When Cu₂LaO₄ in No. 15 is calculated with DFT (r2SCAN), the vibrational free energy (50 K) is 60 meV/atom, the vibrational free energy (100 K) is 59 meV/atom, the vibrational free energy (200 K) is 49 meV/atom, the vibrational free energy (298 K) is 32 meV/atom, the vibrational free energy (600 K) is -59 meV/atom and the vibrational free energy (1000 K) is -236 meV/atom.
When cesium vanadium trichloride in No. 194 is calculated with r²SCAN+U+rVV10, the vibrational free energy (50 K) is 28 meV/atom, the vibrational free energy (100 K) is 23 meV/atom, the vibrational free energy (200 K) is 0.0 meV/atom, the vibrational free energy (298 K) is -33 meV/atom, the vibrational free energy (600 K) is -179 meV/atom and the vibrational free energy (1000 K) is -432 meV/atom.
We ran DFT (r2SCAN) on TaTi₇N₈ in No. 225 and found that its vibrational free energy (50 K) is 70 meV/atom, its vibrational free energy (100 K) is 69 meV/atom, its vibrational free energy (200 K) is 63 meV/atom, its vibrational free energy (298 K) is 49 meV/atom, its vibrational free energy (600 K) is -29 meV/atom and its vibrational free energy (1000 K) is -186 meV/atom.
When sodium iron arsenide in No. 129 is calculated with DFT (r2SCAN), the vibrational free energy (50 K) is 31 meV/atom, the vibrational free energy (100 K) is 27 meV/atom, the vibrational free energy (200 K) is 9 meV/atom, the vibrational free energy (298 K) is -19 meV/atom, the vibrational free energy (600 K) is -151 meV/atom and the vibrational free energy (1000 K) is -385 meV/atom.
We ran DFT (r2SCAN) on ordered CuGaTe₀.₅S₁.₅ in No. 5 and found that its vibrational free energy (50 K) is 35 meV/atom, its vibrational free energy (100 K) is 31 meV/atom, its vibrational free energy (200 K) is 12 meV/atom, its vibrational free energy (298 K) is -16 meV/atom, its vibrational free energy (600 K) is -146 meV/atom and its vibrational free energy (1000 K) is -377 meV/atom.
When Fe2Sn(PO4)3 in R-3c is calculated with r²SCAN+U (remark: Force constants that were fitted to randomly displaced supercells do give a clearly imaginary mode, which these waves may have missed), the vibrational free energy (50 K) is 87 meV/atom, the vibrational free energy (100 K) is 85 meV/atom, the vibrational free energy (200 K) is 76 meV/atom, the vibrational free energy (298 K) is 61 meV/atom, the vibrational free energy (600 K) is -18 meV/atom and the vibrational free energy (1000 K) is -174 meV/atom.
When Cu2SnTe3 in Imm2 is calculated with r²SCAN+rVV10, the vibrational free energy (50 K) is 21 meV/atom, the vibrational free energy (100 K) is 14 meV/atom, the vibrational free energy (200 K) is -13 meV/atom, the vibrational free energy (298 K) is -52 meV/atom, the vibrational free energy (600 K) is -215 meV/atom and the vibrational free energy (1000 K) is -490 meV/atom.
We ran DFT (r2SCAN) on barium metasilicate in No. 166 and found that its vibrational free energy (50 K) is 73 meV/atom, its vibrational free energy (100 K) is 72 meV/atom, its vibrational free energy (200 K) is 64 meV/atom, its vibrational free energy (298 K) is 49 meV/atom, its vibrational free energy (600 K) is -31 meV/atom and its vibrational free energy (1000 K) is -191 meV/atom.
When PdEuP in No. 194 is calculated with DFT (r2SCAN), the vibrational free energy (50 K) is 27 meV/atom, the vibrational free energy (100 K) is 22 meV/atom, the vibrational free energy (200 K) is -1 meV/atom, the vibrational free energy (298 K) is -34 meV/atom, the vibrational free energy (600 K) is -181 meV/atom and the vibrational free energy (1000 K) is -435 meV/atom.
When CaB₂S₄ in No. 66 is calculated with DFT (r2SCAN), the vibrational free energy (50 K) is 66 meV/atom, the vibrational free energy (100 K) is 65 meV/atom, the vibrational free energy (200 K) is 55 meV/atom, the vibrational free energy (298 K) is 38 meV/atom, the vibrational free energy (600 K) is -49 meV/atom and the vibrational free energy (1000 K) is -221 meV/atom.
We ran r²SCAN+rVV10 on InNaK₂As₂ in No. 72 and found that its vibrational free energy (50 K) is 22 meV/atom, its vibrational free energy (100 K) is 17 meV/atom, its vibrational free energy (200 K) is -8 meV/atom, its vibrational free energy (298 K) is -45 meV/atom, its vibrational free energy (600 K) is -200 meV/atom and its vibrational free energy (1000 K) is -467 meV/atom.
When Al₅Bi₃O₁₂ in No. 230 is calculated with DFT (r2SCAN), the vibrational free energy (50 K) is 72 meV/atom, the vibrational free energy (100 K) is 71 meV/atom, the vibrational free energy (200 K) is 62 meV/atom, the vibrational free energy (298 K) is 47 meV/atom, the vibrational free energy (600 K) is -35 meV/atom and the vibrational free energy (1000 K) is -198 meV/atom.